First-principles data

At the DD-r2SCANH level, Ca1 N1 Nb1 O2 (P4mm, no. 99) shows a theoretical minimum direct band gap of 3.915 eV.